Simulation summary

Compound & Symmetry & System & observed & Theory & Remark & Bulk modulus [GPa] \\
\hline
Sr$_{2}$ZrO$_{2}$Se$_{2}$ & No. 139 & - & - & DFT-PBEsol & - & 79 \\
Pt5CuSi & P4/mmm & on the lattice of Pt5AgSi & - & DFT-PBEsol & - & 194 \\
β-lead(II) oxide & - & - & bulk modulus = 23 GPa (massicot, isothermal) & optB88-vdW & doubtful: it relaxed to a cell whose proportions differ from the given one's by over 8% & 33 \\
Sc$_{2}$S$_{2}$Se & No. 71 & - & - & DFT-PBEsol & - & 58 \\
Na2SiMoN4 & I-4 & - & - & DFT-PBEsol & - & 80 \\
NaAlGeSe4 & I-4 & on the lattice of AgAlGeSe4 & - & DFT-PBEsol & - & 37 \\
ScCd$_{2}$Zn & No. 225 & - & - & DFT-r2SCAN & - & 77 \\
Hf3Ga3Al2 & Pmmm & on the lattice of Ti3Ga3Al2 & - & PET-OMAD-S (machine-learned potential) & - & 177 \\
NaBaHgBi & No. 216 & - & - & DFT-PBEsol & - & 28 \\
Zr$_{3}$Fe$_{2}$Rh & No. 123 & - & - & SevenNet-l3i5 (machine-learned potential) & - & 160 \\
ScIrCoSn & No. 216 & - & - & PET-OMat-S (machine-learned potential) & - & 152 \\
Au$_{7}$Al$_{3}$ & No. 12 & - & - & PET-OMat-S (machine-learned potential) & - & 85 \\
Ca2Al2Te5 & P-3m1 & - & - & PET-MAD-S 1.6+D3(BJ) (machine-learned potential) & - & 31 \\
Ba$_{4}$Ga$_{3}$Pb & No. 25 & - & - & MACE-MPA-0 (machine-learned potential) & - & 22 \\
ZrCo$_{5}$ & No. 216 & - & - & DFT-r2SCAN & - & 177 \\
GaBAs$_{2}$ & No. 160 & - & - & DFT-r2SCAN & - & 94 \\
Ga$_{2}$AsBi & No. 122 & - & - & optPBE-vdW & - & 44 \\
Rh$_{2}$AgGe & No. 225 & - & - & PBEsol+SOC & - & 209 \\
SrZrTeO$_{6}$ & No. 149 & - & - & DFT-r2SCAN & - & 96 \\
Rh$_{3}$Ni$_{3}$Ag$_{2}$Al$_{8}$ & No. 123 & at the lattice parameters of Rh$_{3}$Ni$_{3}$Cu$_{2}$Al$_{8}$ & - & DFT-PBEsol & - & 215 \\
Sc$_{2}$SbPO$_{6}$ & No. 160 & - & - & DFT-r2SCAN & - & 92 \\
Sr2CaCoS6 & P21/c & on the lattice of Sr2CaIrS6 & - & DFT-r2SCAN & - & 49 \\
Sr$_{2}$Li$_{2}$CoO$_{2}$Se$_{2}$ & No. 139 & - & - & SevenNet-l3i5 (machine-learned potential) & doubtful: it relaxed to a cell whose proportions differ from the given one's by over 8% & 65 \\
Ti$_{3}$Ta$_{2}$N$_{4}$ & No. 12 & at 4 GPa & - & PET-OMAD-S (machine-learned potential) & - & 281 \\